First-principles data

Crystal, Case, Functional, Remark, Work function [eV]
VSSe, "sheet, +0.5% biaxial strain in its plane", LDA, doubtful, 5.50
GeSb2Se4, sheet, LDA, doubtful, 5.84
Ga2SeTe2, sheet, PBE, doubtful, 5.37
TiTa3Se8, sheet, PBE, -, 4.89
GaCuTe2, sheet, PBE+SOC, doubtful, 5.06
Ga2Se2Te, sheet, r2SCAN, -, 5.41
ordered GeS0.5Se1.5, sheet, PBE, doubtful, 5.62
SnMoS4, sheet, HSE06, doubtful: this k-mesh is coarse for a metal, 6.09